{"formula": "orthorhombic Y12Ni5Al", "sg": "Immm, No. 71", "xc": "r²SCAN", "450 nm reflectance [%]": 51, "550 nm reflectance [%]": 54, "633 nm reflectance [%]": 54, "650 nm reflectance [%]": 55}
{"formula": "Mg2Au2Sb", "sg": "P4/mbm", "xc": "r²SCAN", "450 nm reflectance [%]": 75, "550 nm reflectance [%]": 75, "633 nm reflectance [%]": 76, "650 nm reflectance [%]": 75}
{"formula": "orthorhombic LaSiP", "sg": "Cmcm, No. 63", "xc": "r²SCAN", "450 nm reflectance [%]": 40, "550 nm reflectance [%]": 34, "633 nm reflectance [%]": 34, "650 nm reflectance [%]": 36}
{"formula": "rhombohedral Li2CuAl2", "sg": "R-3m, No. 166", "xc": "r²SCAN", "450 nm reflectance [%]": 56, "550 nm reflectance [%]": 56, "633 nm reflectance [%]": 49, "650 nm reflectance [%]": 47}
{"formula": "SrAg5In2", "sg": "Immm", "xc": "r²SCAN", "450 nm reflectance [%]": 67, "550 nm reflectance [%]": 80, "633 nm reflectance [%]": 79, "650 nm reflectance [%]": 79}
{"formula": "hexagonal La3Mg3TlIn2", "sg": "P-62m, No. 189", "xc": "r²SCAN", "450 nm reflectance [%]": 59, "550 nm reflectance [%]": 64, "633 nm reflectance [%]": 64, "650 nm reflectance [%]": 63}
{"formula": "LaZrTaIr2", "sg": "I-4m2", "xc": "r²SCAN", "450 nm reflectance [%]": 43, "550 nm reflectance [%]": 50, "633 nm reflectance [%]": 52, "650 nm reflectance [%]": 52}
{"formula": "orthorhombic YRhPt", "sg": "Imma, No. 74", "xc": "r²SCAN", "450 nm reflectance [%]": 61, "550 nm reflectance [%]": 61, "633 nm reflectance [%]": 61, "650 nm reflectance [%]": 61}